Compound	Symmetry	Case	experimental value	Method	Remark	Result
calcite-type AlBO₃	-	silicon-for-boron substitution, site fraction 1/8	-	MACE-MPA-0 (machine-learned potential)	-	ΔE_sub 0.66 eV
CsCNS	Pnma	(100)-oriented surface, film 11.9 angstroms in thickness	-	r²SCAN	-	mean NN distance 1.791 Å; extent of the slab's atomic coordinates along the surface normal 11.67 Å; minimum atomic pair distance r_min 1.184 Å
Zn₃CdO₄	P3m1	neutral oxygen-site vacancy (site 3 of 8), vs. pure elements, 48 atoms/cell	-	SevenNet-0 (machine-learned potential)	-	defect formation energy 4.50 eV
Cs3SbAsI9	P3m1	neutral H interstitial, 28-atom cell	-	PBE+D3(BJ)	doubtful	total magnetic moment per cell 0.333 μB; highest spin moment of any atom 0.114 μB
AlGaInAs₃	P3m1	-	-	MACE-MPA-0+D3(BJ) (machine-learned potential)	-	bulk modulus B 68 GPa
OsFeSb3As	Pm	P substituting for Sb (next to 2 Fe, 1 Os and 3 Sb), 16.7% P	-	MS2	-	DOS within ~0.4 eV of E_F 0.234 states/eV per atom
InGaAlBSb4	Cm	(010) surface, 10.7 Å film	-	LDA	-	conduction band minimum below the vacuum level 4.28 eV
1T-HfSe2	P-3m1	sheet, 2 layers	-	PET-OMat-S+D3(BJ) (machine-learned potential)	-	cleavage energy E_cl 0.44 J/m^2
NbSnS₄	P3m1	-	-	LDA	-	DOS within ~0.4 eV of E_F 0.331 states/eV per atom
TaNbP2	Pmm2	(010) surface, 5.0 Å film	-	PBEsol	-	E_surf 3.00 J/m^2
MoW	Cmmm	-	-	LDA	-	DOS within ~0.2 eV of E_F 0.575 states/eV per atom
PbSiGe₂	Cm	-	-	PBE	-	minimum atomic pair distance r_min 2.418 Å
perovskite KNiF3	Pm-3m	Ba substituting for K, 25% Ba	undoped KNiF3 (cubic perovskite, Pm-3m): band gap 6.2 eV (approximate value)	HSE06	doubtful: the cells may be in different spin or electronic states, so their differences needn't come from the stated change	calculated largest E_g near the Fermi energy 4.706 eV; calculated E_LUMO − E_HOMO 0.000 eV; total magnetic moment per cell 7 μB
MoB₄	Immm	-	-	PBEsol	-	ΔE_f -0.21 eV atom⁻¹
InAs	-	(110) film, about 9 Å thick, with P for the outermost As	-	PBEsol	-	mean NN distance 2.563 Å; separation of the outermost nuclei along the surface normal 6.736 Å; shortest interatomic distance between a substituted site and the remainder of the film 2.548 Å
Zn₃HgCdS₅	R3m	-	-	Stillinger-Weber (force field)	-	average volume per atom 21.7 Å³/atom